First-principles data

Ba3MgO in Pm-3m by SOGGA => min. optical phonon freq. at Γ (imag. as negative) 45.60 cm-1
NbPt3 in Pm-3m, -0.5% biaxial strain in the (001) plane by PBEsol => min. optical phonon freq. at Γ (imag. as negative) 105.1 cm-1
Sr2MgAl in R3m by HSE06 => min. optical phonon freq. at Γ (imag. as negative) 80.65 cm-1
ordered Mg0.6Zn0.4S0.6Se0.4 in R3m by PBEsol => min. optical phonon freq. at Γ (imag. as negative) 32.18 cm-1, orientationally averaged electronic relative permittivity εr,∞ 5.271, direction-averaged n(0) 2.296, optical birefringence (extraordinary minus ordinary) -0.081